Calculated properties

r²SCAN gives orthorhombic W-Ni-Ru compound WNiRu in Pmn2_1 a net magnetic moment of 0.0 μB/atom.